Formula, System, Functional, Remark, Defect level (+2/+1) above EV of a-InGaZnO4 [eV], "Thermodynamic transition level (+2/+1), energy below the conduction band minimum of amorphous InGaZnO4 [eV]", Defect level (+2/+1) above EV of a-SiO2 [eV], "Thermodynamic transition level (+2/+1), energy below the conduction band minimum of amorphous SiO2 [eV]"
N interstitial near the amorphous SiO2/amorphous InGaZnO4 interface, "1.8 Å into the amorphous InGaZnO4 from interface 2, bonded to 1 Ga + 2 O at charge +3, bonded to 1 In + 1 O + 1 Si + 1 Zn at charge -1", HSE06 hybrid DFT, one site in one model; the glass itself may hold the carrier; not converged with the cell's size; this method missed its lab check, 1.68, 0.94, 2.85, 4.62